Simulation summary

Within vdW-DF2, AlMeCl2 adsorbed on Ir(111), with a quarter layer of O in fcc hollows (2×2) (coverage 0.98 per nm², intact) (remark: at best metastable, as a reacted form is lower in r2SCAN+rVV10) is found to have a minimum Al-O distance between adsorbate Al and surface O of 1.85 Å.